VSn2Se6 (C2/m) by BEEF-vdW → electronic DOS in a window of about ±0.2 eV centered on the Fermi energy 0.493 states/eV per atom, spin polarization P close to the Fermi level 73.57 %, largest on-site spin moment 1.332 μB